C6H16Al2Cl4N2 (P-1), -1% uniaxial strain parallel to [010] by HSE06+D3 → V/N 11.4 Å³ per atom
Mn3Ge (Pm-3m), shear strain of +1.5% between the [001] and [110] directions by r2SCAN meta-GGA (remark: doubtful) → E_strained − E_unstrained 1.276 meV per atom, τ_shear 1.584 GPa
CH3N3O2S (P-1), at 1 gigapascals by rVV10 → lowest zone-centre optic mode frequency (negative when imaginary) 52.89 cm-1
In3GaN3As (P3m1) by r2SCAN meta-GGA → C44 22.80 GPa, νH 0.347, vL (polycrystal) 4.942 km s⁻¹, speed of sound (shear waves, polycrystal) 2.395 km s⁻¹, θD from the mean sound velocity 310.7 K
CsIBr6 (P-1), relaxed from P1 by HSE06 hybrid DFT (remark: doubtful: it relaxed to a cell whose proportions differ from the given one's by over 8%) → V/N 44.4 Å³ per atom
Al2FeSc (Cmcm), ferromagnetic by r2SCAN meta-GGA → net magnetization 0.33 Bohr magnetons per atom
C10H4F2O2Te (Pnma) by r2SCAN+D3(BJ) (remark: doubtful) → me* 2.48 m_e
PdPtNi4Mn2 (Pmmm), (001)-plane biaxial strain: +0.75% by r2SCAN meta-GGA → cell parameter a 3.701 Å, cell parameter along the b axis 3.723 Å, c-axis lattice parameter 7.319 Å, mass per unit volume 10.64 g/cc, mean nearest-neighbor separation 2.601 Å, shortest Pd–neighbor distance in the first coordination shell 2.602 Å